Calculated properties

Task: estimate the AM05 result for ScAg2BSe4 [I-4, no. 82].
Answer: average volume per atom 22.7 Å3/atom